Q: What does r²SCAN + SOC give for mobile holes (h⁺) in tetragonal Bi2PdO4 (space group P4/ncc) (remark: The undoped crystal's own electrons and holes change the coefficient by 10 μV/K or more up to 10¹⁹ per cm³ at 300 K, up to 10²⁰ at 600 K and up to 10²⁰ at 900 K, and the second set's often at heavier doping and lower temperature too. Those values hang on the gap, and on giving electrons and holes the same relaxation time. r2SCAN usually makes a gap too narrow. HSE06 gives these bands a gap of 1.43 eV)?
A: The Seebeck coefficient S at T = 900 K and doping concentration 1e+18 cm⁻³ is 10 uV/K, the Seebeck coefficient S at T = 900 K and doping concentration 1e+19 cm⁻³ is 23 uV/K, the Seebeck coefficient S at T = 900 K and doping concentration 1e+20 cm⁻³ is 132 uV/K and the Seebeck coefficient S at T = 900 K and doping concentration 1e+21 cm⁻³ is 130 uV/K.

Task: estimate the r²SCAN + SOC result for electrons in the conduction band of tetragonal ordered Mg0.25Hg0.25Zn0.5S (space group I-42m).
Answer: Seebeck coefficient S at T = 900 K and doping concentration 1e+18 cm⁻³ -443 uV/K, Seebeck coefficient S at T = 900 K and doping concentration 1e+19 cm⁻³ -250 uV/K and Seebeck coefficient S at T = 900 K and doping concentration 1e+20 cm⁻³ -95 uV/K